DFT results

According to HSE, K in an interstitial position in B-tantala [C2/c] (atoms exchanged with reservoirs of the pure elements) (remark: a lower state may be missing; not checked against measurements) has a formation energy with Fermi level in mid gap of 0.23 eV, a most stable charge with Fermi level in mid gap of 1 e, a formation energy with Fermi level at valence band top (charge +1) of -2.15 eV and a formation energy with Fermi level at valence band top (charge 0) of 2.43 eV. According to RPBE//r2SCAN+rVV10, the reaction O-H* + GaEt3 → O-GaEt2* + C2H6 (first ligand exchange) on hydroxylated rutile SnO2(110) with 4.7 terminal OH and 4.7 bridging OH per nm² (1.29 nm² surface cell) (remark: r2SCAN+rVV10 missed its lab check on barriers; other bonds change too; sensitive to the slab's thickness) has an activation barrier (from the adsorbed state) of 0.73 eV, a transition-state energy (relative to the separated reactants) of 1.14 eV, a reverse barrier (from the adsorbed products) of 2.10 eV and an overall barrier (largest rise from any state to a later one, desorption included) of 1.14 eV.